At the PBE+D3(BJ) level, Mo4SSe3Te4 (space group P3m1) (-1.6% biaxial strain in the (0001) plane) shows a lattice constant a of 3.308 Å, a lattice constant c of 26.42 Å, a density of 7.713 g/cm³, a mean distance to the nearest neighbour of 2.577 Å, a shortest distance from Se to its first shell of neighbours of 2.524 Å and a longest distance from Se to its first shell of neighbours of 2.533 Å. At the DFT-PBEsol level, Ti2NbVN4 (space group R3m) (+1.5% biaxial strain in the (10-10) plane) shows a lattice constant a of 2.964 Å, a lattice constant c of 29.77 Å, a density of 6.417 g/cm³, a mean distance to the nearest neighbour of 2.088 Å, a shortest distance from N to its first shell of neighbours of 2.047 Å and a longest distance from N to its first shell of neighbours of 2.203 Å. At the DFT-PBE level, InAl3As4 (space group R3m) shows a lattice constant a of 4.131 Å, a lattice constant c of 40.54 Å, a density of 4.120 g/cm³ and a mean distance to the nearest neighbour of 2.498 Å. At the DFT-PBE level, C15 ZrCo2 (in the ferromagnetic phase) shows a lattice constant a of 6.891 Å, a density of 8.487 g/cm³ and a mean distance to the nearest neighbour of 2.577 Å. Measurements on ZrCo2 (Fd-3m) find a density of 8.46 g/cm³. Measurements on ZrCo2 (C15, Fd-3m) find a = 6.953 Å. According to DFT-PBEsol, CoCu2Al3 (space group Fmm2) has a lattice constant a of 4.683 Å, a lattice constant b of 8.899 Å, a lattice constant c of 7.685 Å, a density of 5.536 g/cm³ and a mean distance to the nearest neighbour of 2.426 Å. According to DFT-PBE, InGa2AlO6 (space group Cm) (+0.5% (100) biaxial strain) has a lattice constant a of 12.67 Å, a lattice constant b of 3.155 Å, a lattice constant c of 5.991 Å, a density of 5.367 g/cm³, a mean distance to the nearest neighbour of 1.877 Å and a shortest distance from In to its first shell of neighbours of 2.134 Å. At the DFT-PBEsol level, Ti2CoCu (space group P4/mmm) shows a lattice constant a of 2.925 Å, a lattice constant c of 6.218 Å, a density of 6.812 g/cm³ and a mean distance to the nearest neighbour of 2.566 Å. According to DFT-PBEsol, CaSrNF (space group R3m) (+0.5% (0001) biaxial strain) has a lattice constant a of 3.637 Å, a lattice constant c of 17.72 Å, a density of 3.943 g/cm³, a mean distance to the nearest neighbour of 2.503 Å, a shortest distance from F to its first shell of neighbours of 2.645 Å and a longest distance from F to its first shell of neighbours of 2.696 Å.